Computed values

crystal	space group	functional	result
PbLi<sub>2</sub>GeS<sub>3</sub>Se	Cc	PET-OMat-S (machine-learned potential)	energy of formation -0.8 eV per atom
In<sub>3</sub>Sc<sub>5</sub>	P4/mmm	GGA-PBEsol	lattice constant a 3.253 Å; lattice constant c 16.80 Å; density 5.319 g/cm³; mean distance to the nearest neighbour 3.082 Å; shortest distance from In to another atom 3.077 Å